DFT results

Within r2SCAN meta-GGA, SnZn2Cu4GeSe8 in Amm2 is found to have an energy of mixing from Cu2ZnSnSe4 and Cu2ZnGeSe4 in the I-42m structure of 3.545 meV/atom.